DFT results

[OFR2] Cu4 Ge1 in I4/m, no. 87: magnetic moment = 0.00 μB/atom
[r2SCAN+U] Co1 F6 Sn1 in R-3, no. 148: magnetic moment = 0.00 μB/atom
[r2SCAN+rVV10] Zn2Si2As3P in C2: magnetic moment = 0.00 μB/atom
[r2SCAN+rVV10] Mn5 O13 Sr5 in P4/m, no. 83: magnetic moment = 0.00 μB/atom
[r2SCAN+rVV10] Ac5 Se4 Si1 in I4/m, no. 87: magnetic moment = 0.00 μB/atom
[r2SCAN+rVV10] Au8 Br7 Cs8 Cu1 I16 in P1, no. 1: magnetic moment = 0.00 μB/atom
[r2SCAN] Al4 Mn1 Se8 Zn1 in P-4, no. 81: magnetic moment = 0.00 μB/atom
[optB86b-vdW] rock-salt SnTe in Fm-3m: magnetic moment = 0.00 μB/atom
[r2SCAN] Pd5 Sn2 in Pnma, no. 62: magnetic moment = 0.00 μB/atom
[r2SCAN] Ho2 S2 Te1 in P-3m1, no. 164 (remark: 4f moments left out): magnetic moment = 0.00 μB/atom
[r2SCAN] IrTe2 in C2/m: magnetic moment = 0.00 μB/atom
[r2SCAN] lithium diarsenate (Li4As2O7) in P-1, no. 2: magnetic moment = 0.00 μB/atom
[r2SCAN] Na6 O36 Ru5 Sr18 Tl1 in P-3, no. 147 (remark: the magnetic order is undecided): magnetic moment = 0.07 μB/atom
[r2SCAN+U] Ag2 Ca1 O4 in I4_1/a, no. 88: magnetic moment = 0.00 μB/atom
[r2SCAN+D4] P1 Se2 Zr2 in P6_3mc, no. 186: magnetic moment = 0.00 μB/atom
[r2SCAN+rVV10] P1 S1 Y2 in R-3m, no. 166: magnetic moment = 0.00 μB/atom
[r2SCAN] ordered MgTe0.6Se0.4 in I-4m2, no. 119: magnetic moment = 0.00 μB/atom
[r2SCAN] Pd9 Ti2 Y1 in P4/mmm, no. 123: magnetic moment = 0.00 μB/atom
[r2SCAN+rVV10] Ba4 S8 Si1 Sn1 in Pmc2_1, no. 26: magnetic moment = 0.00 μB/atom
[r2SCAN] As1 In1 Se1 Zn1 in Pmn2_1, no. 31: magnetic moment = 0.00 μB/atom
[r2SCAN+rVV10] Ge3 Mg2 O8 in C2/m, no. 12: magnetic moment = 0.00 μB/atom
[r2SCAN] SmPt3Se4 in Pm-3n (remark: 4f moments left out): magnetic moment = 0.00 μB/atom
[r2SCAN+U] Cu23 Ge1 Lu24 O72 in P-1, no. 2 (remark: the magnetic order is undecided): magnetic moment = 0.01 μB/atom
[r2SCAN+rVV10] lead selenohypodiphosphate (Pb2P2Se6) in P2_1/c, no. 14: magnetic moment = 0.00 μB/atom
[r2SCAN] La1 N2 Th1 in R-3m, no. 166: magnetic moment = 0.00 μB/atom
[r2SCAN] Al16 Ca1 Hf15 Ti16 in P-3m1, no. 164 (remark: the magnetic order is undecided): magnetic moment = 0.00 μB/atom
[PBEsol] Sn5Te7 in C2/m: magnetic moment = 0.00 μB/atom
[r2SCAN] Ge3 Mn5 Ni8 in Pm-3m, no. 221 (remark: the magnetic order is undecided): magnetic moment = 1.45 μB/atom
[r2SCAN+rVV10] Ir1 Na1 Se2 in P-3m1, no. 164: magnetic moment = 0.00 μB/atom
[r2SCANh] cassiterite (tin(IV) oxide): magnetic moment = 0.00 μB/atom
[r2SCAN] Ag2 As1 Cu1 Se4 in I-42m, no. 121: magnetic moment = 0.00 μB/atom
[r2SCAN] Ga2 Nd1 Ni3 in P-62m, no. 189 (remark: 4f moments left out): magnetic moment = 0.00 μB/atom